DFT results

r2SCAN gives Au$_{2}$CaP (Cm) an EFG V$_{zz}$ (Ca) of -0.39 ×10²¹ V/m², an asymmetry parameter η of the Ca EFG tensor of 0.67, a Ca NQCC (absolute value) of 0.380 MHz, a highest pure quadrupole resonance frequency of calcium of 0.078 MHz, an EFG V$_{zz}$ (P) of 2.32 ×10²¹ V/m² and an asymmetry parameter η of the P EFG tensor of 0.07.
r2SCAN predicts that ordered LiCd$_{0.5}$Zn$_{0.5}$P (R3m) has an in-plane (ab) hole effective mass of 0.34 m₀ and a hole effective mass along c of 0.76 m₀.
r2SCAN gives In$_{2}$MnPd$_{5}$ (Fmmm) a second-order elastic constant C$_{11}$ of 181 GPa, a second-order elastic constant C$_{12}$ of 146 GPa, a second-order elastic constant C$_{13}$ of 96.7 GPa, a second-order elastic constant C$_{22}$ of 172 GPa, a second-order elastic constant C$_{23}$ of 125 GPa and a second-order elastic constant C$_{33}$ of 222 GPa.
r2SCAN predicts that AgClF (C2/c) has an energy offset ΔE to the next same-spin valence band of 0.11 eV.
r2SCAN predicts that Ba2Pt4CuGe3 (P-4m2) has a Cu NQCC (absolute value) of 7.22 MHz and a highest pure quadrupole resonance frequency of copper of 3.61 MHz.
r2SCAN gives Ba$_{2}$O$_{4}$Sc (I4/mmm) a T$_{C}$ of 194 K, a MFA critical temperature T$_{c}$ of 281 K, a Curie-Weiss temperature θ$_{CW}$ of 277 K and an energy width of the spin-wave spectrum of 975 meV.
r2SCAN gives manganese iodate (P2$_{1}$) a hole effective mass along c of 2.9 m₀, a hole eff. mass (a direction) of 5.7 m₀ and a hole effective mass along the b axis of 6.4 m₀.
r2SCAN+rVV10 shifted to the HSE06 gap predicts that I$_{4}$PbSr (P2/m) has a refractive index for 589 nm light polarised parallel to the a-axis of 2.24, a c-axis refractive index at 589 nm of 2.29 and an index of refraction for b-polarized light (589 nm) of 2.31.